When rhombohedral Ca3Mn5O12 [R3] is calculated with DFT-r2SCAN, the heat of formation is -2.44 eV/atom. When Cu2Al3SbTe4 [I-4m2] is calculated with DFT-r2SCAN, the mean atomic volume is 27.8 Å3/atom. We ran DFT-r2SCAN on tetragonal lithium tetrahydridoberyllate [I41/a] and found that its density ρ is 0.64 g/cc, its E_hull (compound itself excluded from the hull) is 20 meV/atom and its atomization energy per atom is 2.67 eV/atom. We ran DFT-r2SCAN on cubic KPdSnY [F-43m] and found that its magnetization M is 0.00 μB/atom. When NaTl2CoCl6 [Fm-3m] (no spin) is calculated with r2SCAN+rVV10, the heat of formation is -1.28 eV/atom. When hexagonal B3N8P3 [P-6] is calculated with DFT-PBE, the computed min. direct gap is 1.28 eV. We ran DFT-HSE06 on tetragonal AlTe2Tl [I4/mcm] and found that its computed energy gap is 1.08 eV. When rhombohedral BBa2NbO6 [R3m] is calculated with DFT-r2SCAN, the density ρ is 5.47 g/cc, the E_hull (compound itself excluded from the hull) is 112 meV/atom and the atomization energy per atom is 6.36 eV/atom. We ran rev-vdW-DF2 on tetragonal AgAuBr6Cs2 [I4/mmm] and found that its heat of formation is -0.95 eV/atom. When KTlOF2 [P4/mmm] is calculated with DFT-HSE06, the computed min. direct gap is 2.24 eV. We ran DFT-r2SCAN on Cu2AsP3 [P-1] and found that its heat of formation is -0.10 eV/atom. We ran DFT-r2SCAN on tetragonal BaIr2P2 [I4/mmm] and found that its magnetization M is 0.00 μB/atom. We ran DFT-PBE on trigonal BrCdI [P3m1] and found that its density ρ is 4.63 g/cc, its E_hull (compound itself excluded from the hull) is 26 meV/atom and its atomization energy per atom is 1.87 eV/atom. We ran r2SCAN+rVV10 on orthorhombic Br2FMo [Immm] and found that its magnetization M is 0.75 μB/atom. We ran DFT-r2SCAN on tetragonal LaNTa8 [I4/mmm] and found that its heat of formation is -0.16 eV/atom. We ran r2SCAN+rVV10 on AlTcI3Cl4 [P63mc] and found that its maximum magnetic moment on an individual atom is 1.98 Bohr magnetons and its magnetization is 0.00 T.